First-principles data

- TlV3O8 (P21/m): r²SCAN mean on site force constant (Tl) 22 N/m, mean on site force constant (V) 612 N/m, mean on site force constant (O) 254 N/m
- RbBa$_2$BiO$_5$ (Immm): r²SCAN mean on site force constant (Rb) 24 N/m, mean on site force constant (Ba) 115 N/m, mean on site force constant (Bi) 429 N/m, mean on site force constant (O) 120 N/m